Computed values

Task: estimate the r²SCAN with spin–orbit coupling result for YInSeS in P-6m2 (remark: The undoped crystal's own electrons and holes change the coefficient by 10 μV/K or more up to 10¹⁸ per cm³ at 900 K, and the second set's often at heavier doping and lower temperature too. Those values hang on the gap, and on giving electrons and holes the same relaxation time. r2SCAN usually makes a gap too narrow. HSE06 gives these bands a gap of 1.16 eV).
Answer: ratio of electrical conductivity to relaxation time at 600 K without doping 0.00055 ×10¹⁸ per Ω m s and ratio of electrical conductivity to relaxation time at 900 K without doping 0.021 ×10¹⁸ per Ω m s

Q: What does HSE06 with spin–orbit coupling give for In2BaTe4 in Cccm, #66?
A: The ratio of electrical conductivity to relaxation time at 900 K without doping is 0.00087 ×10¹⁸ per Ω m s.

Q: What does HSE06 with spin–orbit coupling give for GaCuSeS in Cc, #9?
A: The ratio of electrical conductivity to relaxation time at 900 K without doping is 0.00010 ×10¹⁸ per Ω m s.

Task: estimate the r²SCAN with spin–orbit coupling result for lead dioxide in C2/m, #12 (remark: The undoped crystal's own electrons and holes change the coefficient by 10 μV/K or more up to 10¹⁹ per cm³ at 300 K, up to 10²⁰ at 600 K and up to 10²¹ at 900 K, and the second set's often at heavier doping and lower temperature too. Those values, of which some even have their sign reversed, hang on the gap, and on giving electrons and holes the same relaxation time. r2SCAN usually makes a gap too narrow. HSE06 gives these bands a gap of 0.77 eV).
Answer: ratio of electrical conductivity to relaxation time at 300 K without doping 0.37 ×10¹⁸ per Ω m s, ratio of electrical conductivity to relaxation time at 600 K without doping 2.4 ×10¹⁸ per Ω m s and ratio of electrical conductivity to relaxation time at 900 K without doping 5.6 ×10¹⁸ per Ω m s

Task: estimate the HSE06 with spin–orbit coupling result for Cu9SbAs2S12 in I-42m, #121.
Answer: undoped conductivity σ along lattice vector a divided by scattering time τ at 300 K 1.8e-05 ×10¹⁸ per Ω m s, undoped conductivity σ along lattice vector a divided by scattering time τ at 600 K 0.023 ×10¹⁸ per Ω m s, undoped conductivity σ along lattice vector a divided by scattering time τ at 900 K 0.31 ×10¹⁸ per Ω m s, conductivity-to-relaxation-time ratio (undoped, c direction, 300 K) 1.1e-05 ×10¹⁸ per Ω m s, conductivity-to-relaxation-time ratio (undoped, c direction, 600 K) 0.012 ×10¹⁸ per Ω m s and conductivity-to-relaxation-time ratio (undoped, c direction, 900 K) 0.15 ×10¹⁸ per Ω m s

Task: estimate the r²SCAN with spin–orbit coupling result for ordered In0.5Ga0.5N in Pmc2_1, #26 (remark: The undoped crystal's own electrons and holes change the coefficient by 10 μV/K or more up to 10¹⁸ per cm³ at 900 K, and the second set's often at heavier doping and lower temperature too. Those values hang on the gap, and on giving electrons and holes the same relaxation time. r2SCAN usually makes a gap too narrow. HSE06 gives these bands a gap of 1.60 eV).
Answer: ratio of electrical conductivity to relaxation time at 600 K without doping 0.0012 ×10¹⁸ per Ω m s and ratio of electrical conductivity to relaxation time at 900 K without doping 0.037 ×10¹⁸ per Ω m s

Task: estimate the r²SCAN with spin–orbit coupling result for germanium monoxide in Pmn2_1, #31.
Answer: ratio of electrical conductivity to relaxation time at 600 K without doping 4.7e-05 ×10¹⁸ per Ω m s and ratio of electrical conductivity to relaxation time at 900 K without doping 0.0051 ×10¹⁸ per Ω m s

Q: What does HSE06 with spin–orbit coupling give for AgCaAs in P-62m, #189?
A: The ratio of electrical conductivity to relaxation time at 300 K without doping is 0.61 ×10¹⁸ per Ω m s, the ratio of electrical conductivity to relaxation time at 600 K without doping is 1.9 ×10¹⁸ per Ω m s and the ratio of electrical conductivity to relaxation time at 900 K without doping is 3.2 ×10¹⁸ per Ω m s.

Q: What does r²SCAN with spin–orbit coupling give for InZn2AgS4 in I-42m, #121?
A: The ratio of electrical conductivity to relaxation time at 900 K without doping is 0.00069 ×10¹⁸ per Ω m s.

Q: What does HSE06 give for PbCuTm in P6_3mc, #186?
A: The undoped conductivity σ along lattice vector a divided by scattering time τ at 300 K is 150 ×10¹⁸ per Ω m s, the undoped conductivity σ along lattice vector a divided by scattering time τ at 600 K is 150 ×10¹⁸ per Ω m s, the undoped conductivity σ along lattice vector a divided by scattering time τ at 900 K is 150 ×10¹⁸ per Ω m s, the conductivity-to-relaxation-time ratio (undoped, c direction, 300 K) is 54 ×10¹⁸ per Ω m s, the conductivity-to-relaxation-time ratio (undoped, c direction, 600 K) is 55 ×10¹⁸ per Ω m s and the conductivity-to-relaxation-time ratio (undoped, c direction, 900 K) is 56 ×10¹⁸ per Ω m s.

Task: estimate the r²SCAN with spin–orbit coupling result for PtTi3S8 in R-3m (remark: The undoped crystal's own electrons and holes change the coefficient by 10 μV/K or more up to 10¹⁹ per cm³ at 600 K and up to 10²⁰ at 900 K, and the second set's often at heavier doping and lower temperature too. Those values hang on the gap, and on giving electrons and holes the same relaxation time. r2SCAN usually makes a gap too narrow. HSE06 gives these bands a gap of 0.74 eV).
Answer: ratio of electrical conductivity to relaxation time at 300 K without doping 0.011 ×10¹⁸ per Ω m s, ratio of electrical conductivity to relaxation time at 600 K without doping 0.47 ×10¹⁸ per Ω m s and ratio of electrical conductivity to relaxation time at 900 K without doping 2.4 ×10¹⁸ per Ω m s

Q: What does HSE06 with spin–orbit coupling give for Ag2HgGeS4 in I-42m?
A: The undoped conductivity σ along lattice vector a divided by scattering time τ at 900 K is 0.0044 ×10¹⁸ per Ω m s and the conductivity-to-relaxation-time ratio (undoped, c direction, 900 K) is 0.0036 ×10¹⁸ per Ω m s.

Q: What does r²SCAN with spin–orbit coupling give for Cu2MgSnSe4 in I-42m (remark: The undoped crystal's own electrons and holes change the coefficient by 10 μV/K or more up to 10¹⁸ per cm³ at 300 K, up to 10¹⁹ at 600 K and up to 10²⁰ at 900 K, and the second set's often at heavier doping and lower temperature too. Those values, of which some even have their sign reversed, hang on the gap, and on giving electrons and holes the same relaxation time. r2SCAN usually makes a gap too narrow. HSE06 gives these bands a gap of 0.91 eV)?
A: The ratio of electrical conductivity to relaxation time at 300 K without doping is 0.033 ×10¹⁸ per Ω m s, the ratio of electrical conductivity to relaxation time at 600 K without doping is 0.52 ×10¹⁸ per Ω m s and the ratio of electrical conductivity to relaxation time at 900 K without doping is 1.6 ×10¹⁸ per Ω m s.

Task: estimate the HSE06 with spin–orbit coupling result for costibite cobalt antimony sulfide in Pmn2_1, #31.
Answer: ratio of electrical conductivity to relaxation time at 300 K without doping 2.2e-05 ×10¹⁸ per Ω m s, ratio of electrical conductivity to relaxation time at 600 K without doping 0.021 ×10¹⁸ per Ω m s and ratio of electrical conductivity to relaxation time at 900 K without doping 0.28 ×10¹⁸ per Ω m s

Task: estimate the r²SCAN with spin–orbit coupling result for barium hexaboride in Pm-3m, #221 (remark: The undoped crystal's own electrons and holes change the coefficient by 10 μV/K or more up to 10¹⁹ per cm³ at 300 K, up to 10²⁰ at 600 K and up to 10²⁰ at 900 K, and the second set's often at heavier doping and lower temperature too. Those values, of which some even have their sign reversed, hang on the gap, and on giving electrons and holes the same relaxation time. r2SCAN usually makes a gap too narrow. HSE06 gives these bands a gap of 0.40 eV).
Answer: ratio of electrical conductivity to relaxation time at 300 K without doping 1.7 ×10¹⁸ per Ω m s, ratio of electrical conductivity to relaxation time at 600 K without doping 5.8 ×10¹⁸ per Ω m s and ratio of electrical conductivity to relaxation time at 900 K without doping 11 ×10¹⁸ per Ω m s

Q: What does r²SCAN with spin–orbit coupling give for Al2SiTe in I-42d, #122 (remark: The undoped crystal's own electrons and holes change the coefficient by 10 μV/K or more up to 10¹⁸ per cm³ at 900 K, and the second set's often at heavier doping and lower temperature too. Those values hang on the gap, and on giving electrons and holes the same relaxation time. r2SCAN usually makes a gap too narrow. HSE06 gives these bands a gap of 1.45 eV)?
A: The ratio of electrical conductivity to relaxation time at 600 K without doping is 8e-05 ×10¹⁸ per Ω m s and the ratio of electrical conductivity to relaxation time at 900 K without doping is 0.0072 ×10¹⁸ per Ω m s.

Task: estimate the HSE06 with spin–orbit coupling result for ordered In0.75Al0.25Sb in I-42m, #121.
Answer: ratio of electrical conductivity to relaxation time at 600 K without doping 0.0049 ×10¹⁸ per Ω m s and ratio of electrical conductivity to relaxation time at 900 K without doping 0.070 ×10¹⁸ per Ω m s

Q: What does r²SCAN with spin–orbit coupling give for In2HfS3 in P21/m (remark: The undoped crystal's own electrons and holes change the coefficient by 10 μV/K or more up to 10¹⁹ per cm³ at 300 K, up to 10²⁰ at 600 K and up to 10²⁰ at 900 K, and the second set's often at heavier doping and lower temperature too. Those values, of which some even have their sign reversed, hang on the gap, and on giving electrons and holes the same relaxation time. r2SCAN usually makes a gap too narrow. HSE06 gives these bands a gap of 0.11 eV)?
A: The intrinsic σ/τ along the most conductive axis at 300 K is 2.3 ×10¹⁸ per Ω m s, the intrinsic σ/τ along the most conductive axis at 600 K is 7.6 ×10¹⁸ per Ω m s, the intrinsic σ/τ along the most conductive axis at 900 K is 14 ×10¹⁸ per Ω m s, the intrinsic conductivity per relaxation time σ/τ at 300 K along the second most conductive axis is 1.6 ×10¹⁸ per Ω m s, the intrinsic conductivity per relaxation time σ/τ at 600 K along the second most conductive axis is 5.5 ×10¹⁸ per Ω m s and the intrinsic conductivity per relaxation time σ/τ at 900 K along the second most conductive axis is 11 ×10¹⁸ per Ω m s.

Q: What does r²SCAN with spin–orbit coupling give for SnHgCu2Se3S in Cm, #8 (remark: The undoped crystal's own electrons and holes change the coefficient by 10 μV/K or more up to 10¹⁹ per cm³ at 300 K, up to 10²⁰ at 600 K and up to 10²⁰ at 900 K, and the second set's often at heavier doping and lower temperature too. Those values, of which some even have their sign reversed, hang on the gap, and on giving electrons and holes the same relaxation time. r2SCAN can close a real gap. HSE06 gives these bands a gap of 0.40 eV)?
A: The ratio of electrical conductivity to relaxation time at 300 K without doping is 0.76 ×10¹⁸ per Ω m s, the ratio of electrical conductivity to relaxation time at 600 K without doping is 2.2 ×10¹⁸ per Ω m s and the ratio of electrical conductivity to relaxation time at 900 K without doping is 4.7 ×10¹⁸ per Ω m s.

Task: estimate the HSE06 with spin–orbit coupling result for Sb2Se2S in R3m.
Answer: undoped conductivity σ along lattice vector a divided by scattering time τ at 300 K 3e-05 ×10¹⁸ per Ω m s, undoped conductivity σ along lattice vector a divided by scattering time τ at 600 K 0.022 ×10¹⁸ per Ω m s, undoped conductivity σ along lattice vector a divided by scattering time τ at 900 K 0.29 ×10¹⁸ per Ω m s, conductivity-to-relaxation-time ratio (undoped, c direction, 300 K) 1.4e-05 ×10¹⁸ per Ω m s, conductivity-to-relaxation-time ratio (undoped, c direction, 600 K) 0.0083 ×10¹⁸ per Ω m s and conductivity-to-relaxation-time ratio (undoped, c direction, 900 K) 0.10 ×10¹⁸ per Ω m s

Q: What does r²SCAN with spin–orbit coupling give for Pd2Ni2Zr3Sb4 in Pm, #6 (remark: The undoped crystal's own electrons and holes change the coefficient by 10 μV/K or more up to 10²¹ per cm³ at 300 K, up to 10²¹ at 600 K and up to 10²¹ at 900 K, and the second set's often at heavier doping and lower temperature too. Those values, of which some even have their sign reversed, hang on the overlap, and on giving electrons and holes the same relaxation time. HSE06 gives these bands no gap)?
A: The ratio of electrical conductivity to relaxation time at 300 K without doping is 32 ×10¹⁸ per Ω m s, the ratio of electrical conductivity to relaxation time at 600 K without doping is 34 ×10¹⁸ per Ω m s and the ratio of electrical conductivity to relaxation time at 900 K without doping is 35 ×10¹⁸ per Ω m s.

Task: estimate the HSE06 with spin–orbit coupling result for tin monosulfide in Cmcm, #63.
Answer: ratio of electrical conductivity to relaxation time at 900 K without doping 0.0034 ×10¹⁸ per Ω m s

Q: What does HSE06 with spin–orbit coupling give for Al4Zr3C6 in R-3m, #166?
A: The ratio of electrical conductivity to relaxation time at 300 K without doping is 130 ×10¹⁸ per Ω m s, the ratio of electrical conductivity to relaxation time at 600 K without doping is 130 ×10¹⁸ per Ω m s and the ratio of electrical conductivity to relaxation time at 900 K without doping is 130 ×10¹⁸ per Ω m s.

Task: estimate the r²SCAN with spin–orbit coupling result for CuBSeS in Cc, #9.
Answer: ratio of electrical conductivity to relaxation time at 900 K without doping 0.00019 ×10¹⁸ per Ω m s